Calculated properties

1. monoclinic ZrO2 (space group P21/c), Cl on O's site next to Ga on Zr's site, charge -1, spin 1/2, on the O site with 3 Zr at a mean 2.09 Å, about C1 symmetry, nucleus: Zr with 7 O at 2.05 to 2.30 Å, 3.29 Å from the atom with the most spin: HSE06 hybrid DFT (remark: not checked against measurements; this charge is never the stable one) ⁹¹Zr quadrupole coupling constant C_Q -21.8 MHz, quadrupolar asymmetry parameter η_Q 0.27
2. ordered Hf0.5Zr0.5O2 (space group Pc), gallium-tungsten pair (Ga_Hf–W_Hf), polar orthorhombic phase, Hf and Zr in alternate (001) planes, charge -2, spin 3/2, about C1 symmetry, nucleus: Zr with 7 O at 2.04 to 2.25 Å, 3.43 Å from the atom with the most spin: HSE06 hybrid DFT (remark: not checked against measurements; the sign means little, as η is near 1) ⁹¹Zr quadrupole coupling constant C_Q -14.8 MHz, quadrupolar asymmetry parameter η_Q 0.94